Calculated properties

monoclinic PtSeTe (C2/m), Va_Se^0 center, supercell of 36 atoms / DFT (PBEsol) / mean outward shift of the defect site's first shell of neighbours 0.065 Å / largest shift of a host atom 0.174 Å
triclinic Al2Br4I2Sn (P1) / r2SCAN+D3(BJ) / hole mass (harmonic mean over directions) 1.381 m_e / energy of mixing from Al2SnI6 and Al2SnBr6 in the R3 structure -1.211 meV/atom
CaSc2Cu9 (C2/m), neutral Cu-on-Sc antisite, 36-atom cell / r2SCAN meta-GGA (remark: doubtful: the k-mesh, or the interpolation on it, may be too coarse) / density of states within about 0.4 eV of the Fermi level 0.528 states/eV per atom
monoclinic GeSi3TiZr (C2) / DFT (PBEsol) / volume 15.5 Å³/atom
orthorhombic Pt3Sn2 (Cmcm), Va_Pt^0 center (9-fold site), supercell of 30 atoms / r2SCAN meta-GGA / density of states within about 0.4 eV of the Fermi level 0.364 states/eV per atom
monoclinic Ge3N8Si3 (Cc), Va_N^0 center (site 6 of 8), supercell of 28 atoms / LAK / calculated widest gap near the Fermi level 1.740 eV / calculated gap between filled and empty levels 1.151 eV
monoclinic Al5As4N (Cm), F_i^0 center, pure-element reservoirs, 30-atom supercell / DFT (PBEsol) / formation energy -3.64 eV
cubic La4Po3Te (Pm-3m) / WC / density of states within about 0.4 eV of the Fermi level 0.791 states/eV per atom
monoclinic Ge6Pd3Pt5Si2 (Pm), Pd_Pt^0 center (next to 5 Ge, 2 Pd, 2 Pt and 1 Si), supercell of 32 atoms / EV93 / density of states within about 0.4 eV of the Fermi level 0.282 states/eV per atom
orthorhombic PtU (Cmcm), (001)-oriented surface, 4.0 Å slab / DFT-LDA / magnetic moment 0.98 μB/atom
orthorhombic Co3Mn4Ni (Fmm2) / r2SCAN meta-GGA / bulk modulus 301 GPa
trigonal Al3As3GaP (P3m1), Va_As^0 center (next to 3 Al and 1 Ga), supercell of 32 atoms / r2SCAN meta-GGA / mean outward shift of the defect site's first shell of neighbours -0.144 Å / largest shift of a host atom 0.453 Å
hexagonal Al3AuLa3Si2 (P-62m), (10-10)-oriented surface, 18.7 Å slab / r2SCAN+SOC (remark: doubtful: it includes the strain energy of another functional's geometry) / surface energy 0.90 J/m2
BaMnS2O8 (R-3), neutral O vacancy (4-fold site), 36-atom cell / HSE06 hybrid DFT / calculated widest gap near the Fermi level 5.868 eV / calculated gap between filled and empty levels 5.868 eV / net spin moment of the cell 15 μB / largest spin moment on one atom 4.495 μB
tetragonal PtRu2Ti3 (P4/mmm), (110)-oriented surface, 6.6 Å slab / r2SCAN+SOC / density of states within about 0.2 eV of the Fermi level 0.586 states/eV per atom
cubic Cu3O4Sr (Pm-3n) / vdW-DF-cx / density of states within about 0.4 eV of the Fermi level 0.421 states/eV per atom